Simulation summary

Q: What does DFT (r2SCAN) give for Bi2Pd5Sr (space group Immm)?
A: The volume-specific absorption cross-section σ_abs/V of a small sphere in H₂O (400–700 nm) is 24 μm²/μm³ and the volume-specific absorption cross-section σ_abs/V of a small sphere in H₂O (700–1350 nm) is 6.1 μm²/μm³.

Q: What does DFT (r2SCAN) give for CaIr2As2 (space group P4/nmm)?
A: The volume-specific absorption cross-section σ_abs/V of a small sphere in H₂O (400–700 nm) is 20 μm²/μm³ and the volume-specific absorption cross-section σ_abs/V of a small sphere in H₂O (700–1350 nm) is 6.5 μm²/μm³.

Task: estimate the DFT (r2SCAN) result for Mg2CuSi2 (space group C2/m).
Answer: volume-specific absorption cross-section σ_abs/V of a small sphere in H₂O (400–700 nm) 8.0 μm²/μm³ and volume-specific absorption cross-section σ_abs/V of a small sphere in H₂O (700–1350 nm) 6.6 μm²/μm³

Task: estimate the DFT (r2SCAN) result for RhZr3S (space group Cmcm).
Answer: volume-specific absorption cross-section σ_abs/V of a small sphere in H₂O (400–700 nm) 17 μm²/μm³ and volume-specific absorption cross-section σ_abs/V of a small sphere in H₂O (700–1350 nm) 4.2 μm²/μm³

Q: What does DFT (r2SCAN) give for RhPd4Pt5 (space group P4/mmm)?
A: The volume-specific absorption cross-section σ_abs/V of a small sphere in H₂O (400–700 nm) is 11 μm²/μm³ and the volume-specific absorption cross-section σ_abs/V of a small sphere in H₂O (700–1350 nm) is 2.1 μm²/μm³.

Task: estimate the DFT (r2SCAN) result for SnTi4GeN2 (space group P-6m2).
Answer: volume-specific absorption cross-section σ_abs/V of a small sphere in H₂O (400–700 nm) 16 μm²/μm³ and volume-specific absorption cross-section σ_abs/V of a small sphere in H₂O (700–1350 nm) 6.2 μm²/μm³

Task: estimate the DFT (r2SCAN) result for Zr3Zn4Ga2 (space group C2/m).
Answer: volume-specific absorption cross-section σ_abs/V of a small sphere in H₂O (400–700 nm) 14 μm²/μm³ and volume-specific absorption cross-section σ_abs/V of a small sphere in H₂O (700–1350 nm) 5.3 μm²/μm³

Q: What does DFT (r2SCAN) give for Pd5Ge (space group C2/m)?
A: The volume-specific absorption cross-section σ_abs/V of a small sphere in H₂O (400–700 nm) is 19 μm²/μm³ and the volume-specific absorption cross-section σ_abs/V of a small sphere in H₂O (700–1350 nm) is 4.6 μm²/μm³.

Task: estimate the DFT (r2SCAN) result for Y3Ir2Ga9 (space group Immm).
Answer: volume-specific absorption cross-section σ_abs/V of a small sphere in H₂O (400–700 nm) 11 μm²/μm³ and volume-specific absorption cross-section σ_abs/V of a small sphere in H₂O (700–1350 nm) 3.2 μm²/μm³

Task: estimate the DFT (r2SCAN) result for BiZnAu6Ba2 (space group C2/m).
Answer: volume-specific absorption cross-section σ_abs/V of a small sphere in H₂O (400–700 nm) 24 μm²/μm³ and volume-specific absorption cross-section σ_abs/V of a small sphere in H₂O (700–1350 nm) 4.9 μm²/μm³

Task: estimate the r2SCAN+rVV10 result for Ca2NiGa (space group R3m).
Answer: volume-specific absorption cross-section σ_abs/V of a small sphere in H₂O (400–700 nm) 41 μm²/μm³ and volume-specific absorption cross-section σ_abs/V of a small sphere in H₂O (700–1350 nm) 9.9 μm²/μm³

Q: What does DFT (r2SCAN) give for WTa14Zr (space group Cmmm)?
A: The volume-specific absorption cross-section σ_abs/V of a small sphere in H₂O (400–700 nm) is 19 μm²/μm³ and the volume-specific absorption cross-section σ_abs/V of a small sphere in H₂O (700–1350 nm) is 3.8 μm²/μm³.

Q: What does DFT (r2SCAN) give for Cu4PdCa2Ge3 (space group P-4m2)?
A: The volume-specific absorption cross-section σ_abs/V of a small sphere in H₂O (400–700 nm) is 27 μm²/μm³ and the volume-specific absorption cross-section σ_abs/V of a small sphere in H₂O (700–1350 nm) is 5.6 μm²/μm³.

Q: What does DFT (r2SCAN) give for AlRh5Zr2B2 (space group P4/mbm)?
A: The volume-specific absorption cross-section σ_abs/V of a small sphere in H₂O (400–700 nm) is 13 μm²/μm³ and the volume-specific absorption cross-section σ_abs/V of a small sphere in H₂O (700–1350 nm) is 4.7 μm²/μm³.

Q: What does DFT (r2SCAN) give for GaPd6Sc (space group Cmmm)?
A: The volume-specific absorption cross-section σ_abs/V of a small sphere in H₂O (400–700 nm) is 12 μm²/μm³ and the volume-specific absorption cross-section σ_abs/V of a small sphere in H₂O (700–1350 nm) is 4.3 μm²/μm³.

Task: estimate the DFT (r2SCAN) result for IrCaGe2Si (space group I4mm).
Answer: volume-specific absorption cross-section σ_abs/V of a small sphere in H₂O (400–700 nm) 17 μm²/μm³ and volume-specific absorption cross-section σ_abs/V of a small sphere in H₂O (700–1350 nm) 4.0 μm²/μm³

Q: What does DFT (r2SCAN) give for La3Mg3AuTl2 (space group P-62m)?
A: The volume-specific absorption cross-section σ_abs/V of a small sphere in H₂O (400–700 nm) is 21 μm²/μm³ and the volume-specific absorption cross-section σ_abs/V of a small sphere in H₂O (700–1350 nm) is 5.6 μm²/μm³.

Q: What does DFT (r2SCAN) give for NiCuSb2 (space group P-3m1)?
A: The volume-specific absorption cross-section σ_abs/V of a small sphere in H₂O (400–700 nm) is 16 μm²/μm³ and the volume-specific absorption cross-section σ_abs/V of a small sphere in H₂O (700–1350 nm) is 3.1 μm²/μm³.

Q: What does r2SCAN+rVV10 give for InY4Te2Se (space group P2/m)?
A: The volume-specific absorption cross-section σ_abs/V of a small sphere in H₂O (400–700 nm) is 21 μm²/μm³ and the volume-specific absorption cross-section σ_abs/V of a small sphere in H₂O (700–1350 nm) is 9.9 μm²/μm³.

Task: estimate the r2SCAN+U result for Mn2LaSr2O7 (space group I4/mmm).
Answer: volume-specific absorption cross-section σ_abs/V of a small sphere in H₂O (400–700 nm) 8.5 μm²/μm³ and volume-specific absorption cross-section σ_abs/V of a small sphere in H₂O (700–1350 nm) 19 μm²/μm³

Task: estimate the DFT (r2SCAN) result for Mg2YCa (space group P4/mmm).
Answer: volume-specific absorption cross-section σ_abs/V of a small sphere in H₂O (400–700 nm) 26 μm²/μm³ and volume-specific absorption cross-section σ_abs/V of a small sphere in H₂O (700–1350 nm) 7.8 μm²/μm³

Q: What does DFT (r2SCAN) give for InCu3 (space group Pmmn)?
A: The volume-specific absorption cross-section σ_abs/V of a small sphere in H₂O (400–700 nm) is 25 μm²/μm³ and the volume-specific absorption cross-section σ_abs/V of a small sphere in H₂O (700–1350 nm) is 1.1 μm²/μm³.

Q: What does DFT (r2SCAN) give for Zn4CuPt2 (space group P21/c)?
A: The volume-specific absorption cross-section σ_abs/V of a small sphere in H₂O (400–700 nm) is 20 μm²/μm³ and the volume-specific absorption cross-section σ_abs/V of a small sphere in H₂O (700–1350 nm) is 4.5 μm²/μm³.

Task: estimate the DFT (r2SCAN) result for Sc3Ni20B6 (space group Fm-3m).
Answer: volume-specific absorption cross-section σ_abs/V of a small sphere in H₂O (400–700 nm) 15 μm²/μm³ and volume-specific absorption cross-section σ_abs/V of a small sphere in H₂O (700–1350 nm) 4.8 μm²/μm³